- bcc Mo Σ5 (210)[001] symmetrical tilt grain boundary with Y impurity, A = 0.89 nm² per solute: r2SCAN meta-GGA (remark: only its sign was checked against measurements) Rice-Wang change in the work of separation per solute atom (negative if embrittling) (solute at its most stable site on either fracture surface) -2.07 eV, change in the work of separation per area (solute at its most stable site on either fracture surface) -0.37 J/m²